alpha-AlF3 (01-12), 6-fold coordinated site, reaction Al* + 3 F* + en(g) → Al vacancy + AlF3(en)(g) (en = ethylenediamine) at a top Al atom (originally bonded to 6 F), 1.92 nm² cell by rev-vdW-DF2//r2SCAN+rVV10 (remark: not checked against measurements) → overall reaction energy per removed atom 2.86 eV
bulk crystalline MgF2 [P42/mnm], etch reaction MgF2(s) + 2 NH3(g) → Mg(NH2)2(g) + 2 HF(g) by HSE06-D3(BJ)//r2SCAN+rVV10 (remark: only r2SCAN+rVV10 has a lab check's verdict) → overall reaction energy per removed atom 6.79 eV
bulk crystalline SnF4 [I4/mmm], etch reaction SnF4(s) + Htfac(g) → SnF3(tfac)(g) + HF(g) (tfac = trifluoroacetylacetonate) by r2SCAN+rVV10 → overall reaction energy per removed atom 1.80 eV
β-PbF2(111), reaction Pb* + 2 F* + 2 Si(CH3)3(OCH3)(g) → Pb vacancy + Pb(OCH3)2(g) + 2 SiF(CH3)3(g) at a top Pb atom (originally bonded to 7 F), 1.35 nm² cell by HSE06-D3(BJ)//r2SCAN+rVV10 (remark: r2SCAN+rVV10 missed its lab check on which materials etch; may include a rearrangement of the surface; the vacancy's form may be peculiar to r2SCAN+rVV10) → overall reaction energy per removed atom 3.15 eV
bulk crystalline ZrF4 [C2/c], etch reaction ZrF4(s) + 3 CH3COOH(g) → ZrF(CH3COO)3(g) + 3 HF(g) by rev-vdW-DF2//r2SCAN+rVV10 (remark: only r2SCAN+rVV10 has a lab check's verdict) → overall reaction energy per removed atom 2.31 eV
bulk crystalline ScF3 [Pm-3m], etch reaction ScF3(s) + PEt3(g) → ScF3(PEt3)(g) by rev-vdW-DF2//r2SCAN+rVV10 (remark: only r2SCAN+rVV10 has a lab check's verdict) → overall reaction energy per removed atom 1.89 eV
bulk crystalline LaF3 [P-3c1], etch reaction LaF3(s) + 3 iPrOH(g) → La(OiPr)3(g) + 3 HF(g) by r2SCAN+rVV10 → overall reaction energy per removed atom 6.51 eV
HfOF2 in amorphous form, reaction Hf* + 4 F* + 2 C2H6(g) → Hf vacancy + HfF2(C2H5)2(g) + 2 HF(g) at a top Hf atom (originally bonded to 6 F), 1.39 nm² cell by HSE06-D3(BJ)//r2SCAN+rVV10 (remark: r2SCAN+rVV10 missed its lab check on which materials etch; one site of one small amorphous model) → overall reaction energy per removed atom 7.17 eV
YF3(010), reaction Y* + 3 F* + 3 H(Me2amd)(g) → Y vacancy + Y(Me2amd)3(g) + 3 HF(g) (Me2amd = N,N'-dimethylacetamidinate) at a top Y atom (originally bonded to 8 F), 1.66 nm² cell by r2SCAN+rVV10 (remark: this method missed its lab check on which materials etch) → overall reaction energy per removed atom 7.62 eV
bulk SrF2 [Fm-3m], etch reaction SrF2(s) + iPrOH(g) → SrF(OiPr)(g) + HF(g) by RPBE//r2SCAN+rVV10 (remark: only r2SCAN+rVV10 has a lab check's verdict) → overall reaction energy per removed atom 4.02 eV
LaCl3(10-10), reaction La* + 3 Cl* + 3 C2H6(g) → La vacancy + La(C2H5)3(g) + 3 HCl(g) at a top La atom (originally bonded to 8 Cl), 1.96 nm² cell by RPBE//r2SCAN+rVV10 (remark: r2SCAN+rVV10 missed its lab check on which materials etch) → overall reaction energy per removed atom 10.35 eV
HfF4(-111), reaction Hf* + 4 F* + 4 Si(CH3)3(OCH3)(g) → Hf vacancy + Hf(OCH3)4(g) + 4 SiF(CH3)3(g) at a top Hf atom (originally bonded to 6 F), 1.78 nm² cell by RPBE//r2SCAN+rVV10 (remark: r2SCAN+rVV10 missed its lab check on which materials etch) → overall reaction energy per removed atom 0.80 eV
bulk crystalline ZnF2 [P42/mnm], etch reaction ZnF2(s) + CH3CN(g) → ZnF2(CH3CN)(g) by ωB97M-V//r2SCAN+rVV10 (remark: only r2SCAN+rVV10 has a lab check's verdict) → overall reaction energy per removed atom 2.08 eV
GaF3 in amorphous form, reaction Ga* + 3 F* + 3 HCOOH(g) → Ga vacancy + Ga(HCOO)3(g) + 3 HF(g) at a top Ga atom (originally bonded to 5 F), 1.39 nm² cell by rev-vdW-DF2//r2SCAN+rVV10 (remark: r2SCAN+rVV10 missed its lab check on which materials etch; one site of one small amorphous model) → overall reaction energy per removed atom 1.93 eV
fluorinated m-HfO2(-111) with 18.3 F/nm², reaction Hf* + 4 F* + 3 HCl(g) → Hf vacancy + HfFCl3(g) + 3 HF(g) at a top Hf atom (originally bonded to 6 F; already out on the surface, 6.3 Å from its lattice site), in a rebuilt form of the surface, 1.31 nm² cell by HSE06-D3(BJ)//r2SCAN+rVV10 (remark: r2SCAN+rVV10 missed its lab check on which materials etch; the surface has many rebuilt forms, and lower ones may exist; the surface is metastable, as it has a lower form) → overall reaction energy per removed atom 2.84 eV
bulk crystalline CuCl [F-43m], etch reaction CuCl(s) + CF3COOH(g) → Cu(CF3COO)(g) + HCl(g) by r2SCAN+rVV10 → overall reaction energy per removed atom 3.27 eV
bulk crystalline NiCl2 [R-3m], etch reaction NiCl2(s) + 2 Hacnac(g) → Ni(acnac)2(g) + 2 HCl(g) (acnac = 4-iminopent-2-en-2-olate) by RPBE//r2SCAN+rVV10 (remark: only r2SCAN+rVV10 has a lab check's verdict) → overall reaction energy per removed atom 0.31 eV
clean Y2O3(111) surface of the bixbyite phase, reaction Y* + 3 HCl(g) + CH3CN(g) → Y vacancy holding 3 H + YCl3(CH3CN)(g) at a top Y atom (originally bonded to 5 O), 1.94 nm² cell by HSE06-D3(BJ)//r2SCAN+rVV10 (remark: not checked against measurements) → overall reaction energy per removed atom -1.52 eV
CdF2(111), reaction Cd* + 2 F* + HCOOH(g) → Cd vacancy + CdF(HCOO)(g) + HF(g) at a top Cd atom (originally bonded to 7 F), 1.50 nm² cell by ωB97M-V//r2SCAN+rVV10 (remark: r2SCAN+rVV10 missed its lab check on which materials etch) → overall reaction energy per removed atom 4.37 eV
fluorinated α-phase Al2O3(0001) with 15.3 F per square nanometre, reaction Al* + 3 F* + 3 CF3COOH(g) → Al vacancy + Al(CF3COO)3(g) + 3 HF(g) at a top Al atom (originally bonded to 3 O and 3 F), 1.37 nm² cell by r2SCAN+rVV10 (remark: this method missed its lab check on which materials etch) → overall reaction energy per removed atom 4.78 eV
CrF3(01-12) at its fivefold site, reaction Cr* + 3 F* + 3 Al(CH3)3(g) → Cr vacancy + Cr(CH3)3(g) + 3 AlF(CH3)2(g) at a top Cr atom (originally bonded to 5 F), 1.27 nm² cell by RPBE//r2SCAN+rVV10 (remark: r2SCAN+rVV10 missed its lab check on which materials etch; includes a rearrangement of the surface; its electronic state is in doubt) → overall reaction energy per removed atom 1.87 eV
bulk crystalline MnCl2 [R-3m], etch reaction MnCl2(s) + 2 Hacnac(g) → Mn(acnac)2(g) + 2 HCl(g) (acnac = 4-iminopent-2-en-2-olate) by HSE06-D3(BJ)//r2SCAN+rVV10 (remark: only r2SCAN+rVV10 has a lab check's verdict; a structure isn't fully relaxed; another spin state is close in energy) → overall reaction energy per removed atom 3.22 eV
fluorinated (110)-oriented rutile SnO2 with a surface fluorine concentration of 9.3 atoms nm⁻², reaction Sn* + 4 F* + SiI4(g) → Sn vacancy + SnF3I(g) + SiFI3(g) at a top Sn atom (originally bonded to 5 O and 1 F), 1.29 nm² cell by rev-vdW-DF2//r2SCAN+rVV10 (remark: r2SCAN+rVV10 missed its lab check on which materials etch; sensitive to the slab's thickness) → overall reaction energy per removed atom 3.43 eV
FeF3(01-12) at its fivefold site, reaction Fe* + 3 F* + 2 CH4(g) → Fe vacancy + FeF(CH3)2(g) + 2 HF(g) at a top Fe atom (originally bonded to 5 F), 1.33 nm² cell by r2SCAN+rVV10 (remark: this method missed its lab check on which materials etch) → overall reaction energy per removed atom 7.45 eV